crystal	symmetry	system	functional	remark	result	experimental value
1T-titanium disulphide	-	(0001)-plane biaxial strain: +2%	GFN1-xTB (tight binding)	doubtful: it relaxed to a cell whose proportions differ from the given one's by over 8%	min. optical phonon freq. at Γ (imag. as negative) 210.4 1/cm	-
strontium hafnium lead oxide (Sr2HfPbO6)	No. 12	-	r2SCAN meta-GGA	-	conduction-band effective mass 0.41 mₑ	-
ScYAlN3	P3m1	on the lattice of ScInAlN3	DFT-LDA	-	mean distance to the closest neighbouring atom 2.156 Å; average Y-site bond length (6 nearest neighbors) 2.294 Å	-
In3P2As	No. 20	-	GFN1-xTB (tight binding)	-	incompressibility 62 GPa	-
tantalum chromium carbide (TaCrC2)	No. 123	at the lattice parameters of TaMoC2	optB86b-vdW	-	net spin moment 0.6 μB per atom	-
Gd2SbO2	No. 139	at the lattice parameters of Gd2BiO2	LAK	-	D(E) averaged from about 0.2 eV below to about 0.2 eV above E_F 0.140 states/eV per atom; spin polarization ratio near the Fermi energy -1.81 %; highest spin moment of any atom 6.712 Bohr magnetons	-
zinc-blende GaSb	F-43m	-2.4% uniaxial strain along [001], other dimensions held	HSE06@PBE	doubtful: the step to a band edge, which was taken from another method's bands, may not hold here	theoretical band gap E_g 1.0 eV	unstrained GaSb (sphalerite, F-43m): band gap = 0.72 eV (at Γ)
MgCdZnTe3	P3m1	-	SevenNet-l3i5 (machine-learned potential)	-	min. optical phonon freq. at Γ (imag. as negative) 27.81 1/cm	-